Simulation summary

compound & system & functional & remark & thermochemical reaction threshold ΔE(0 K) [eV] \\
\hline
gas-phase DEA pathway of CF$_3$CH$_2$CH$_3$ with CF$_3$⁻ as the ionic fragment and C$_2$H$_5$ as the neutral fragment & parent molecule: 1,1,1-trifluoropropane & r²SCAN-D4//ωB97X-D3(BJ) & not checked against measurements & 2.42 \\
gas-phase dissociative ionization e⁻ + TaCl4(dmp) → TaCl3(dmp) + Cl⁺ + 2 e⁻ & dmp: 3-dimethylaminopropyl & B2GP-PLYP-D3(BJ)//ωB97X-D3(BJ) & not checked against measurements & 16.82 \\
the gas-phase dissociative ionization e⁻ + AlEt2 → AlEt⁺ + C2H5 + 2 e⁻ & - & CCSD(T)//ωB97X-D3(BJ) & not checked against measurements & 9.19 \\
the gas-phase dissociative ionization e⁻ + Zn(iBu) → Zn + iBu⁺ (rearranged) + 2 e⁻ & - & r²SCAN-D4//ωB97X-D3(BJ) & not checked against measurements & 7.05 \\
gas-phase DEA reaction IrOF + e⁻ → IrO + F⁻ & - & ωB97M-V//ωB97X-D3(BJ) & not checked against measurements; unsure, as CCSD(T) disagrees; a ground state's spin is unsure & 1.80 \\
electron-induced dipolar dissociation of gaseous GaBr$_3$ into Br⁻ and GaBr$_2$⁺ & - & CCSD(T)//ωB97X-D3(BJ) & not checked against measurements & 8.05 \\
gas-phase DEA pathway of TiCl$_2$(OH)$_2$ with TiCl$_2$(OH)⁻ as the ionic fragment and OH as the neutral fragment & - & B2GP-PLYP-D3(BJ)//ωB97X-D3(BJ) & not checked against measurements; a structure keeps a stray imaginary mode & 3.15 \\
the gas-phase dissociative electron attachment e⁻ + SOF3 → SF3⁻ + O & - & r²SCAN-D4//ωB97X-D3(BJ) & not checked against measurements & 1.53 \\